DFT results

* Li2TiMoO6 (space group R-3), on the lattice of Li2HfMoO6: TPSS calculated electronic band gap 1.64 eV
* orthorhombic Al₃N₂P (space group Amm2): HSE06@PBE calculated electronic band gap 1.52 eV
* rocksalt zinc monoxide, -1.6% (001) biaxial strain: HSE06@PBE calculated electronic band gap 2.69 eV [expt.: unstrained ZnO (adamantine, P63mc): band gap 3.3 eV (300 K)]
* trigonal ScGeBi₃Se₇ (space group P3m1), under +5.4% shear between [0001] and [112̄0]: SCAN calculated electronic band gap 0.79 eV
* hexagonal zinc monoselenide, +1.6% uniaxial strain parallel to [0001]: HSE06@PBE calculated electronic band gap 2.05 eV [expt.: unstrained ZnSe (wurtzite, P63mc): band gap 2.83 eV (300 K, direct)]
* orthorhombic lead zirconium oxide (space group Amm2): HSE06@PBE calculated electronic band gap 3.71 eV
* monoclinic Si₄GeSn₃ (space group Cm), (001) plane strained biaxially by -4.5%, remaining dimensions unchanged: r2SCAN meta-GGA calculated electronic band gap 0.00 eV
* orthorhombic Cr₃Si₄As₂ (space group C222), in the V₃Si₄As₂ lattice: DFT-LDA calculated electronic band gap 0.00 eV